Computed values

| Crystal | Case | Theory | Remark | Lowest principal elastic dipole moment at charge +1 and E$_F$ = E$_v$ (positive sign: defect expands the lattice) [eV] | Intermediate principal component of the defect elastic dipole in charge state +1, Fermi energy at the valence-band maximum, positive for a defect that expands the host [eV] | Elastic dipole tensor, max. principal value (q = +1, E$_F$ at VBM, > 0 for expansion) [eV] |
|---|---|---|---|---|---|---|
| sapphire (alumina) | germanium–oxygen complex ($\mathrm{Ge_{Al}}$–$\mathrm{O_{i}}$), in its lowest form at each charge | r2SCAN | the pair may not be bound; not checked against measurements | 11.0 | 15.1 | 20.2 |